First-principles data

With DD-r²SCANH with spin-orbit coupling, we obtain for LuCuSe2 (space group P3m1) a calculated energy band gap of 2.01 eV.
Calculations on potassium manganese trifluoride (KMnF3) (space group I4/mcm) with HSE06 yield a calculated lowest direct bandgap of 5.31 eV.
With HSE06, we obtain for MgZnSi2O6 (space group C2/c) a calculated lowest direct bandgap of 6.21 eV.
With vdW-DF-cx, we obtain for ilmenite-type magnesium metastannate (space group R-3) a density of 5.56 g cm⁻³ and an energy above the convex hull of competing phases of -2 meV/atom.